1. CoNi (110) (space group #227): r²SCAN surface energy 2.55 J m-2
2. Lu3AlO6 (space group R-3), (21-34) surface: r²SCAN surface energy 1.49 J m-2
3. Ta<sub>2</sub>SbO<sub>6</sub>F (121) (space group #74): r²SCAN surface energy 0.29 J m-2
4. Nb3Ir (space group Pm-3n), (210) surface: r²SCAN surface energy 2.82 J m-2